When the reaction Ti(CH3)2Cp2* → Ti(CH3)Cp2* + CH3* on Si/Ti-terminated C54-TiSi2(131) (axes a < b < c) is calculated with harmonic transition-state theory on optB88-vdW//rev-vdW-DF2 (remark: the same calculation in rev-vdW-DF2 missed its lab check on barriers; an adsorbate's ring lies on the surface, and has nearly left its metal; the barrier may be too low, as DFT didn't follow the whole path), the base-10 logarithm of the per-site reverse rate constant in s⁻¹ at 300 °C and unit coverages is 1.7. When the surface step Co(CO)$_2$(ads) → Co(CO)(ads) + CO(ads) on Al/Co-terminated CoAl(110) with a preadsorbed AlCl coverage of 5.5 nm⁻² (slab cell with a surface area of 0.91 nm²) is calculated with harmonic transition-state theory on RPBE//rev-vdW-DF2 (remark: no saddle, as the path falls straight to the products), the base-10 logarithm of the per-site reverse rate constant in s⁻¹ at 300 °C and unit coverages is 8.1. We ran harmonic transition-state theory on rev-vdW-DF2 on the reaction HfCp2N* + H* → HfCpN* + CpH* on Hf/N-terminated HfN(100) (remark: this method missed its lab check on barriers; the saddle is only one stage's, and another may be higher; the barrier may be far too high, as the path may not begin at the reactant's lowest pose; DFT didn't follow the whole path) and found that its base-10 logarithm of the per-site reverse rate constant in s⁻¹ at 300 °C and unit coverages is 0.9. When the reaction N2H4* + Cl* → NH2NH* + HCl* on Ir(111) precovered with 7.8 Cl per nm² (1.03 nm² cell) is calculated with harmonic transition-state theory on RPBE//rev-vdW-DF2 (remark: the barrier may be too high, as the path starts above the reactants' lowest state; the layer rearranges into a higher form than its reference, and a lower one may exist; the search may have missed a lower arrangement of the layer), the base-10 logarithm of the per-site reverse rate constant in s⁻¹ at 300 °C and unit coverages is 8.4. When the reaction Si3H8* → SiH3SiH2SiH2* + H* on Si-terminated tetragonal MoSi2(112) precovered with 5.6 I per nm² (1.24 nm² cell) is calculated with harmonic transition-state theory on optB88-vdW//rev-vdW-DF2 (remark: the same calculation in rev-vdW-DF2 missed its lab check on clean surfaces' barriers; the surface itself rearranges; the layer rearranges into a higher form than its reference, and a lower one may exist; the barrier may be far too high, as the path may not begin at the reactant's lowest pose; the search may have missed a lower arrangement of the layer), the base-10 logarithm of the per-site reverse rate constant in s⁻¹ at 300 °C and unit coverages is 3.7. When the reaction NiCp2* → Ni(cyclo[CCHCHCHCH])(Cp)* + H* on Ni(111) is calculated with harmonic transition-state theory on RPBE//rev-vdW-DF2 (remark: an adsorbate's ring lies on the surface, and has nearly left its metal), the base-10 logarithm of the per-site reverse rate constant in s⁻¹ at 300 °C and unit coverages is -5.0. We ran harmonic transition-state theory on RPBE//rev-vdW-DF2 on the reaction Ru(PhEt)(chd)* + O* → Ru(PhEt)* + cyclo[CH(O)CH2CH2CHCHCH]* on Ru(10-15) (PhEt: ethylbenzene, chd: 1,3-cyclohexadiene) (remark: an adsorbate's ring lies on the surface, and has nearly left its metal; the saddle is only one stage's, and another may be higher; the barrier may be too low, as DFT didn't follow the whole path; the barrier may be far too high, as the path may not begin at the reactant's lowest pose; the path may not begin at the reactant's pose; DFT didn't follow the whole path; the saddle is mainly another motion than the bond's breaking) and found that its base-10 logarithm of the per-site reverse rate constant in s⁻¹ at 300 °C and unit coverages is -6.0. When the reaction AlH(CH3)2* → AlH(CH3)* + CH3* on Al-terminated RuAl(100) precovered with 22.3 Ru per nm² (1.07 nm² cell) is calculated with harmonic transition-state theory on RPBE//rev-vdW-DF2 (remark: a bond is so stretched that an adsorbate may be little more than its pieces; the program warned about an electronic state; the surface itself rearranges; the layer rearranges into a lower form than its reference; the layer has a lower arrangement that the search missed; the layer is metastable; further bonds break past the saddle), the base-10 logarithm of the per-site reverse rate constant in s⁻¹ at 300 °C and unit coverages is 7.8. We ran harmonic transition-state theory on optB88-vdW//rev-vdW-DF2 on the reaction ZrF4* + H* → ZrF3* + HF* on Al-terminated D023-ZrAl3(110) (remark: the same calculation in rev-vdW-DF2 missed its lab check on barriers) and found that its base-10 logarithm of the per-site reverse rate constant in s⁻¹ at 300 °C and unit coverages is 8.9. We ran harmonic transition-state theory on optB88-vdW//rev-vdW-DF2 on the reaction Si2H6* → 2 SiH3* on Mo(321) precovered with 3.6 N(CH3)2 per nm² (1.11 nm² cell) (remark: the same calculation in rev-vdW-DF2 missed its lab check on clean surfaces' barriers; an adsorbed state may be short-lived; the layer rearranges into a higher form than its reference, and a lower one may exist; getting through the layer probably has a higher barrier; only an estimate, as no saddle converged) and found that its base-10 logarithm of the per-site reverse rate constant in s⁻¹ at 300 °C and unit coverages is -12.5. We ran harmonic transition-state theory on r²SCAN+rVV10//rev-vdW-DF2 on the decomposition of adsorbed SiFI3 to adsorbed SiFI2 and adsorbed I on silicon-terminated HfSi(210) (indexed with b < c < a) (remark: the same calculation in rev-vdW-DF2 missed its lab check on barriers; it probably has a faster way to split; no saddle, as the path falls straight to the products) and found that its base-10 logarithm of the per-site reverse rate constant in s⁻¹ at 300 °C and unit coverages is 4.0 and its log10 γ at 300 °C, γ = reaction probability per gas-surface collision is 0.0. When the elementary step *SiH$_3$F → *SiH$_3$ + *F on the Ni/Si-terminated (010) facet of NiSi in the cell setting with b < a < c is calculated with harmonic transition-state theory on r²SCAN+rVV10//rev-vdW-DF2 (remark: the same calculation in rev-vdW-DF2 missed its lab check on barriers; a pose with a barely broken bond is lower), the base-10 logarithm of the per-site reverse rate constant in s⁻¹ at 300 °C and unit coverages is 2.1. We ran harmonic transition-state theory on RPBE//rev-vdW-DF2 on the surface reaction Si$_2$Cl$_6$(a) → 2 SiCl$_3$(a) on Si-terminated NbSi$_2$ (10$\bar{1}$2) precovered with 3.9 Si per square nanometre (slab cell with a surface area of 1.53 nm²) (remark: the surface itself rearranges; the search may have missed a lower arrangement of the layer; DFT didn't follow the whole path) and found that its base-10 logarithm of the per-site reverse rate constant in s⁻¹ at 300 °C and unit coverages is -9.7. When Ni(CO)$_4$(ads) → Ni(CO)$_3$(ads) + CO(ads) on NiAl(110) (Al/Ni termination, Al precoverage 12.8 nm⁻²) (slab cell with a surface area of 0.94 nm²) is calculated with harmonic transition-state theory on rev-vdW-DF2 (remark: this method missed its lab check on clean surfaces' barriers; the surface itself rearranges; the saddle has no imaginary mode on a rigid slab), the base-10 logarithm of the per-site reverse rate constant in s⁻¹ at 300 °C and unit coverages is 4.7. We ran harmonic transition-state theory on rev-vdW-DF2 on Si$_2$H$_6$* → SiH$_3$SiH$_2$* + H* on CsCl-type RuSi(110), Ru/Si termination, 6.2 CO per nm² precoverage (slab cell with a surface area of 0.97 nm²) (remark: this method missed its lab check on clean surfaces' barriers; the saddle has no imaginary mode on a rigid slab) and found that its base-10 logarithm of the per-site reverse rate constant in s⁻¹ at 300 °C and unit coverages is 3.9. We ran harmonic transition-state theory on r²SCAN+rVV10//rev-vdW-DF2 on the dissociation step *CHCHCCCH → *C$_2$H$_2$ + *CHCC on the (110) facet of CoSi$_2$ terminated by both Co and Si (remark: the same calculation in rev-vdW-DF2 missed its lab check on barriers) and found that its base-10 logarithm of the per-site reverse rate constant in s⁻¹ at 300 °C and unit coverages is -0.7. We ran harmonic transition-state theory on optB88-vdW//rev-vdW-DF2 on the elementary step HCN* → CN* + H* over Al/Ir-terminated IrAl(110) with 15.6 Al adatoms per nm² (slab cell with a surface area of 1.02 nm²) (remark: the same calculation in rev-vdW-DF2 missed its lab check on clean surfaces' barriers; the surface itself rearranges) and found that its base-10 logarithm of the per-site reverse rate constant in s⁻¹ at 300 °C and unit coverages is 2.4. We ran harmonic transition-state theory on rev-vdW-DF2 on SiH$_2$I$_2$* dissociation into SiHI$_2$* and H* on the Si-terminated (112) surface of tetragonal WSi$_2$ with 5.6 preadsorbed I atoms per nm² (slab cell with a surface area of 1.24 nm²) (remark: this method missed its lab check on clean surfaces' barriers; the surface itself rearranges; the layer rearranges into a higher form than its reference, and a lower one may exist; the layer has a lower arrangement that the search missed; the barrier may be too high, as the path starts above the reactants' lowest state; may include a further rebuilding of the surface; a lower path, on which other bonds change too, may exist) and found that its base-10 logarithm of the per-site reverse rate constant in s⁻¹ at 300 °C and unit coverages is -4.7. When the elementary step Rh(1,3-cyclohexadiene)* → Rh(cyclo[CH$_2$CHCHCHCHCH])* + H* over Rh(100) (chd: 1,3-cyclohexadiene) is calculated with harmonic transition-state theory on optB88-vdW//rev-vdW-DF2 (remark: the same calculation in rev-vdW-DF2 missed its lab check on barriers; a bond is so stretched that an adsorbate may be little more than its pieces), the base-10 logarithm of the per-site reverse rate constant in s⁻¹ at 300 °C and unit coverages is 1.1. When the reaction Co(Cp)* + O* → Co(cyclo[CCHCHCHCH])* + OH* on Co(0001) is calculated with harmonic transition-state theory on r²SCAN+rVV10//rev-vdW-DF2 (remark: the same calculation in rev-vdW-DF2 missed its lab check on barriers; an adsorbate's ring lies on the surface, and has nearly left its metal), the base-10 logarithm of the per-site reverse rate constant in s⁻¹ at 300 °C and unit coverages is 7.2. When the reaction NiCl2* + H* → NiCl* + HCl* on Ni-terminated δ-Ni2Si(100) (axes b < a < c) precovered with 11.5 H per nm² (slab cell with a surface area of 1.05 nm²) is calculated with harmonic transition-state theory on RPBE//rev-vdW-DF2 (remark: an adsorbed state may be short-lived; the layer rearranges into a higher form than its reference, and a lower one may exist; the path's real top is probably higher; only an estimate, as no saddle converged), the base-10 logarithm of the per-site reverse rate constant in s⁻¹ at 300 °C and unit coverages is 5.1. When the step TaCl* → Ta* + Cl* on the Al-terminated Al$_3$Ta(110) surface with an Al precoverage of 17.2 nm⁻² (slab cell with a surface area of 1.4 nm²) is calculated with harmonic transition-state theory on RPBE//rev-vdW-DF2 (remark: the surface itself rearranges; an adsorbed state may be short-lived; a lower path, on which other bonds change too, may exist), the base-10 logarithm of the per-site reverse rate constant in s⁻¹ at 300 °C and unit coverages is 13.0. We ran harmonic transition-state theory on r²SCAN+rVV10//rev-vdW-DF2 on the elementary step SiH$_2$Cl$_2$* → SiH$_2$Cl* + Cl* on the Pt-precovered (17.7 per nm²) Si-terminated PtSi(011) surface, axes b < a < c (slab cell with a surface area of 1.58 nm²) (remark: the same calculation in rev-vdW-DF2 missed its lab check on clean surfaces' barriers; an adsorbed state may be short-lived; the path may rise further; only an estimate, as no saddle converged; further bonds break past the saddle) and found that its base-10 logarithm of the per-site reverse rate constant in s⁻¹ at 300 °C and unit coverages is 4.2. When the reaction SiH2Cl2* → SiH2Cl* + Cl* on Si-terminated IrSi(011) (axes b < a < c) precovered with 7.6 Si per nm² (1.57 nm² cell) is calculated with harmonic transition-state theory on rev-vdW-DF2 (remark: this method missed its lab check on clean surfaces' barriers; the surface itself rearranges), the base-10 logarithm of the per-site reverse rate constant in s⁻¹ at 300 °C and unit coverages is 0.3.